Computed values

With r2SCAN, we obtain for In₃PtPd₂Ti₃ in P6̄2m, No. 189 (+3.6% axial strain in the [0001] direction) a mean density of states in a window of roughly ±0.2 eV centred on E_F of 0.454 states/eV per atom, an electron spin polarization in an energy window around E_F of 27.20 %, a max. atomic spin moment m_s of 0.482 μ_B and a σ_uniaxial (tensile > 0) of 2.718 GPa.
Calculations on WTl₂Br₆ in Fm3̄m, No. 225 (under biaxial strain of -3% in the (111) plane) with vdW-DF3-opt1 yield a mean density of states in a window of roughly ±0.2 eV centred on E_F of 0.944 states/eV per atom, a total energy per atom referenced to zero strain of 9.335 meV/atom and an average of the two in-plane principal stresses (tension taken as positive) of -1.910 GPa.
With PBEsol, we obtain for Cr3As in Pm-3n a mean density of states in a window of roughly ±0.2 eV centred on E_F of 0.794 states/eV per atom.
Calculations on GaMn₃Hf₂ in R3̄m, No. 166 (under 10 GPa pressure) with r2SCAN-L yield a mean density of states in a window of roughly ±0.2 eV centred on E_F of 0.854 states/eV per atom.